Calculated properties

We ran PBEsol on rescaled r2SCAN geometries on Br migration by the interstitial mechanism in HfN [Fm-3m] (at rest Br takes a site of N and pushes that atom out) (remark: not checked against measurements; the small cell strains the interstitial, raising its energy; the small cell strains the saddle, raising its energy) and found that its migration barrier for diffusion in three dimensions (without zero-point energy) is 2.64 eV and its migration barrier for diffusion in three dimensions (with zero-point energy from r2SCAN) is 2.63 eV.
When Mg-for-Zr substitution in amorphous Ru50Zr50 (site average) is calculated with r2SCAN meta-GGA (remark: not checked against measurements; a learned potential made the glass; only 1 site gave a value; sites were chosen for an easy hop of the host's atom), the binding energy to a neighbouring Zr vacancy (positive if they attract) is 0.02 eV and the barrier to hop into a neighbouring Zr vacancy is 0.22 eV.
We ran r2SCAN+rVV10 on the reaction Ga-O-H* + SiCl4 → Ga-O-SiCl3* + HCl (next cycle's ligand exchange; following O-H* + GaMe3 → O-GaMe2* + CH4 and then O-GaMe2* + H2O → O-GaMe(OH)* + CH4 and then O-GaMe(OH)* + H2O → O-Ga(OH)2* + CH4; the grafted Ga is bonded to one O and one OH of the surface) on α-cristobalite SiO2(101) surface with 4.9 single silanol groups/nm² (periodic cell with a 1.63 nm² cross section) (remark: the starting surface has a lower form) and found that its zero-point correction to the adsorption energy before reaction is 0.01 eV and its zero-point correction to the reaction energy (from the separated reactants to the separated products) is -0.10 eV.
When the gas-phase dissociation Ni(OH)(dmap)⁺ → Ni(OH)⁺ + dmap (dmap: 1-dimethylamino-2-propoxo) is calculated with ωB97M-V//ωB97X-D3(BJ) (remark: not checked against measurements), the dissociation energy at 0 K is 4.67 eV.
When Cl diffusion along the coincidence interface of Rh(111) with two sheets of graphene (surface cell ratio 13:16, relative rotation 13.9°, residual graphene strain -1.6% / -1.6%) is calculated with RPBE+D4 (remark: the same calculation in r2SCAN missed its lab check; an idealized interface; its electronic state is unsure; its dispersion energy is unsure), the migration barrier of the pair of substitutional Cl and a vacancy on Rh sites (along [-101]) is 1.44 eV, the migration barrier of the pair of substitutional Cl and a vacancy on Rh sites (along [1-21]) is 1.44 eV, the migration barrier of the Cl interstitial or interstitialcy (along [-101]) is 0.74 eV and the migration barrier of the Cl interstitial or interstitialcy (along [1-21]) is 0.74 eV.
When Cu on Zn's site next to Si on Zn's site in wurtzite ZnO [P63mc] (charge +2, C1 symmetry, local vibrational mode: the 3rd highest of 4, mainly a stretch of O-Si) is calculated with PBEsol at r2SCAN's lattice (remark: its lab check passed, but had no case like this), the harmonic wavenumber is 783 cm-1.
When a suspended (0001)-oriented film, 1.28 nm in thickness, of WC [P-6m2] (9 atomic layers thick, W-terminated top and bottom, top side covered with 6.8 ordered O adatoms per nm², current in the [11-20] direction at 300 K, site-projected within atomic spheres) is calculated with r2SCAN meta-GGA, the share of the ballistic conductance (layer 6 from the top, C) is 0.9 %, the share of the ballistic conductance (layer 7 from the top, W) is 12.5 %, the share of the ballistic conductance (layer 8 from the top, C) is 3.3 % and the share of the ballistic conductance (layer 9 from the top, W) is 31.2 %.
When dissolved Os in TiB2 [P6/mmm] (rich limits set by the pure elements or spontaneous vacancies, ignoring other compounds) is calculated with RPBE on r2SCAN geometries (remark: the same calculation in r2SCAN missed its lab check; may not be converged with the cell's size; this route is in doubt), the equilibrium activation energy of diffusion by Ti vacancies, from its most stable site (Ti-rich) is 9.68 eV and the equilibrium activation energy of diffusion by Ti vacancies, from its most stable site (B-rich) is 6.57 eV.
We ran r2SCAN on r2SCAN+rVV10 geometries on reacted AlCl3 (split into AlCl2 (on Ga and O) and Cl (on Ga)) on bare β-Ga2O3 (010) surface (surface coverage 0.73 nm⁻²) (remark: the surface is metastable, as it has a lower form; other products may be lower) and found that its shift of the vacuum level by the adsorbate (relative to the adsorbate-free surface) is 0.38 eV.
When an O atom (bonded to 3 Ga at 1.88 to 1.99 Å) in Ga-Zn-O in the amorphous phase (Ga:Zn at. ratio 2:1) (quenched structure 6, no defects) is calculated with r2SCAN with semicore states (remark: such values missed their lab check; a learned potential made the glass), the quadrupole coupling C_Q of ¹⁷O is 4.84 MHz.
We ran ωB97X-D3(BJ) on the gas-phase protonolysis TS for Al(CH3)F2 + HF → AlF3 + CH4 (singlet pathway) and found that its magnitude of the imaginary frequency is 638 cm-1 and its total Hirshfeld charge on the first reactant's atoms is -0.05 e.
We ran r2SCAN+rVV10 on rescaled r2SCAN geometries on interstitial H in TaSi2 [P6222] (most stable site, H next to 2 Si and 2 Ta, H taken from H2 gas) (remark: not checked against measurements) and found that its solution energy (without zero-point energy) is 0.97 eV and its solution energy (with zero-point energy from r2SCAN) is 1.04 eV.
We ran PBEsol on HSE06 geometries on a Ta dopant on a Hf site neighboring a N dopant on an O site in polar orthorhombic HfO2 [Pca21] (charge +1, spin 1/2, on the O site with 3 Hf at a mean 2.10 Å, about C1 symmetry, nucleus: O with 3 Hf at 2.03 to 2.16 Å, 2.68 Å from the atom with the most spin) (remark: the electron may be partly the host's own) and found that its isotropic ¹⁷O hyperfine coupling a is -9.37 MHz, its axial ¹⁷O hyperfine coupling b (A∥ = a + 2b) is -8.26 MHz, its quadrupole coupling eQVzz/h of ¹⁷O is 1.65 MHz and its net spin on the atom (in its Voronoi cell) is 0.051 electrons.
When Be on Y's site in YAG (Y3Al5O12) [Ia-3d] is calculated with DD-RSH-CAM (remark: this charge state isn't settled), the distance from the Be atom to its nearest neighbour, O (charge -1) is 1.57 Å and the displacement of the Be atom from the lattice site (charge -1) is 1.35 Å.
When an unsupported 6-cation-layer (001) slab cleaved from ferroelectric o-ZrO2 (Pca21) (c-axis polarization, (1×2) surface cell, passivated with 2 OH⁻ at the positive polar face and 2 H⁺ at the negative polar face, 1 La on Zr sites plus 1 F on O sites in a 53 Å² cell, dopants in the top cation layer at the positive polar face) is calculated with r2SCAN on r2SCAN+rVV10 geometries (remark: the same calculation in r2SCAN+rVV10 missed its lab check; includes a rearrangement of a face with the dopants in the middle), the segregation energy from the film's middle (negative if favorable) is -1.263 eV per La.
When a C-site vacancy neighboring a Mg dopant on a Si site in 4H-SiC (4H polytype, charge -2, on the C site with 4 Si at 1.88 to 1.90 Å and the Si site with 4 C at 1.88 to 1.89 Å, atom: Si with 3 C at 1.90 to 1.93 Å, 1.9 Å from the defect) is calculated with r2SCAN meta-GGA (remark: the vacancy's electrons may be shared out unevenly), the Bader charge of Si (ground state) is 1.56 e and the change in the Bader charge of Si (from the perfect crystal) is -1.17 e.
We ran ωB97M-V/SMD//B3LYP-D4 on the fourth transition state in the aqueous cleavage of the Si-N bond of SiF3-NHSiF3 (a cluster model of silicon nitride) by H3PO4 (3 further explicit waters, etchant at 1 mol/L, associative path; at this point: Si-N breaks and H transfer) and found that its intrinsic atomic orbital charge on the central Si is 2.01 e and its intrinsic atomic orbital charge on the leaving N is -1.06 e.
We ran HSE06 on r2SCAN geometries on an O atom (bonded to 2 In and 2 Ga; to 1 In and 2 Ga without the defect; 3.36 Å from the defect) at an O vacancy (charge +2; the missing O was bonded to 2 In and 1 Ga; nearest metals In at 2.1 Å, In at 2.7 Å, Ga at 3.0 Å, Ga at 3.0 Å and Ga at 3.2 Å) in amorphous In-Ga oxide (In:Ga = 1:1) (remark: such values missed their lab check; a learned potential made the glass; includes a lasting rearrangement of the glass; the sign means little, as η is near 1) and found that its quadrupole coupling C_Q of ¹⁷O is 2.82 MHz.
We ran HSE06 hybrid DFT on a missing arsenic atom near the interface of In0.5Ga0.5P coherently grown on GaAs(001) (7.7 Å into the GaAs from interface 1, at a site bonded to 4 Ga, Fermi level at the VBM of GaAs, against grey As) (remark: one site in one model; the defect moves or rebonds away from this site; not converged with the cell's size; not checked against measurements) and found that its formation energy (charge -2) is 5.56 eV and its formation energy (charge -3) is 6.28 eV.
When perovskite BaZrO3 with 1 Ba replaced by La and 1 O by N in a supercell of 8 formula units (minimum-energy configuration among those sampled, fully optimized, P1 symmetry, a ≤ b ≤ c in pseudocubic notation) is calculated with DFT-LDA (remark: the same calculation in PBEsol on the r2SCAN+rVV10 structure missed its lab check), the optical permittivity along a is 5.08, the optical permittivity along b is 5.08 and the optical permittivity along c is 5.34.
We ran ωB97M-V/C-PCM//B3LYP-D4 with no outer waters and a literature proton hydration energy on the formation of the [MoOF(OH)3(H2O)]⁻ anion by H⁺ release from aqueous [MoOF(OH)2(H2O)2] (remark: the same calculation in ωB97M-V/SMD missed its lab check) and found that its pKa at 25 °C is 2.0.
When a surface Mg atom (bonded to 5 O; 2.2 Å below the adsorbate-free surface's top heavy atom) beside reacted NF3 (split into FN (on Mg and O) and 2 × F (on Mg)) on clean (100) surface of MgO (surface coverage 0.71 nm⁻²) is calculated with PBEsol ΔSCF on r2SCAN+rVV10 geometries (remark: its lab check passed, but had no case like this; its calibration, in a metal, may not carry over; other products may be lower), the core-level Mg 2p3/2 binding energy (from the vacuum level of the adsorbate-free surface, calibrated to one measured line) is 53.49 eV.
We ran r2SCAN + Kubo-Greenwood on PBEsol geometries on osmium atoms randomly occupying aluminum lattice sites in Os2Al3 [I4/mmm] (defect concentration 10% on the Al sublattice, 6.0 per 100 sites overall, FM starting configuration, frozen lattice, orientationally averaged) (remark: over 15% unsure, as the sampled cells differ; some moments ended antiparallel, which may not be the lowest order; this functional tends to overestimate metals' moments) and found that its residual resistivity of one spin channel alone (spin antiparallel to the starting moments) is 510 μΩ cm.
We ran HSE06 hybrid DFT on an In-site vacancy neighboring a F dopant on an O site in bixbyite In2O3 (6-coordinate In site, mean In–O bond length 2.19 Å, spin-only moments 1 μB (charge -1) and 0 μB (charge -2)) (remark: one charge is never the lowest (negative U); the host also self-traps holes; such barriers missed their lab check, and real ones can be far lower) and found that its Marcus capture barrier (hole capture at charge -2) is 0.07 eV.
When one NH3 molecule in amorphous SiO2 (OH/Si = 1/6, modeled as Si36O75H6) (at one cell's bottleneck, in a ring of 11 Si and 11 O atoms, centred 2.21 Å from the nearest atom of the undisturbed glass, closest contact H to O 2.02 Å) is calculated with r2SCAN+rVV10 (remark: not checked against measurements; the glass is a bond-switching model; a lower path may be missing), the barrier to permeation (highest point of the easiest path through the glass, relative to the free gas) is 0.33 eV, the barrier to diffusion (highest point of the easiest path through the glass, relative to the lowest site) is 1.25 eV and the zero-point correction to the barrier to permeation is 0.12 eV.
We ran transition-state theory on r2SCAN+rVV10 on the etch step (*Si)(*SiF)2SiF + HCl(g) → (*Si)(*SiF)SiClF + *SiHF (HCl breaking the Si-Si chain bond) on Si(110), with one F on each top Si atom (1.25 nm² cell) (remark: this method missed its lab check on barriers) and found that its log10 of the rate of crossing the barrier in s⁻¹ (from the gas at 1 Torr, per free site, 25 °C) is -23.9, its log10 of the rate of crossing the barrier in s⁻¹ (from the gas at 1 Torr, per free site, 250 °C) is -12.4, its log10 of the rate of crossing the barrier in s⁻¹ (from the gas at 1 Torr, per free site, 600 °C) is -6.2, its log10 of the rate constant of crossing the barrier in s⁻¹ (from the adsorbed state, 25 °C) is -18.1 and its log10 of the rate constant of crossing the barrier in s⁻¹ (from the adsorbed state, 250 °C) is -5.3.
When the etch step (*Ge)GeHF2 + HCl(g) → *GeH + GeHClF2(g) (HCl breaking the last Ge-Ge back bond) on Ge(111), with one H on each top Ge atom (1.25 nm² cell) is calculated with r2SCAN+rVV10 (remark: not checked against measurements), the adsorption energy before reaction (negative if bound) is -0.27 eV, the reaction energy (from the separated reactants to the separated products) is -0.01 eV, the reaction energy (from the separated reactants to the adsorbed products, before desorption) is -0.20 eV and the desorption energy of the gaseous product is 0.19 eV.
We ran ωB97X-D3(BJ) on the gas-phase protolysis Rh(CH2CHCHCH2)Cp + CH3C(O)OH → Rh(CH2CHCHCH2)(CH3C(O)O) + CpH and found that its Rh-O distance (new bond in the first product) is 2.13 Å, its Rh-O Mayer bond order (new bond in the first product) is 0.80, its Hirshfeld charge on the Rh in the first product is 0.35 e, its H-C distance (new bond in the second product) is 1.11 Å and its H-C Mayer bond order (new bond in the second product) is 0.92.
We ran harmonic transition-state theory on rev-vdW-DF2 on the reaction Mo(CH2CHCH2)Cp(CO)2* + O* → MoCp(CO)2* + CH2CH(CH2)O* on Mo(321) (remark: this method missed its lab check on barriers; an adsorbate's ring lies on the surface, and has nearly left its metal; the path may rise further; the barrier may be far too high, as the path may not begin at the reactant's lowest pose; only an estimate, as no saddle converged) and found that its log10 of the forward rate constant in s⁻¹ (200 °C, per site at unit coverages) is -6.3, its log10 of the forward rate constant in s⁻¹ (300 °C, per site at unit coverages) is -2.8 and its log10 of the forward rate constant in s⁻¹ (400 °C, per site at unit coverages) is -0.4.
When an Er dopant on an In site in InAl3P4 [P-43m] (ordered alloy, elemental reference states for all atomic chemical potentials) is calculated with r2SCAN with HSE06 band edges (remark: the guest's 4f shell is frozen; not checked against measurements), the formation energy with Fermi level in mid gap is -0.90 eV and the most stable charge with Fermi level in mid gap is 0.00 e.
We ran optB88-vdW//rev-vdW-DF2 on the reaction Cu(hfac)(cod)* → Cu(cod)* + hfac* on Al-terminated θ-CuAl2(001) precovered with 13.7 H per nm² (1.83 nm² cell, cod: 1,5-cyclooctadiene, hfac: hexafluoroacetylacetonate) (remark: the same calculation in rev-vdW-DF2 missed its lab check on clean surfaces' barriers; the barrier may be too high, as the path starts above the reactants' lowest state; the saddle has no imaginary mode on a rigid slab; the surface itself rearranges; the layer rearranges into a higher form than its reference, and a lower one may exist; may include a further rebuilding of the surface; any barrier to entering the layer is left out) and found that its energy of the transition state relative to the gas-phase reactant is -2.88 eV.
We ran r2SCAN meta-GGA on an In atom (bonded to 5 O; to 6 O without the defect; 3.76 Å from the defect) at an O vacancy holding one H (charge +1; as H on metal; the missing O was bonded to 3 In and 1 Zn; nearest metals In at 1.8 Å, Zn at 2.0 Å, In at 2.2 Å, Ga at 3.5 Å and Zn at 3.7 Å) in amorphous In-Ga-Zn oxide (In:Ga:Zn = 2:1:2) (remark: such values missed their lab check, which had only other elements; a learned potential made the glass; includes a lasting rearrangement of the glass) and found that its quadrupole coupling C_Q of ¹¹⁵In is -359 MHz and its field-gradient asymmetry η is 0.82.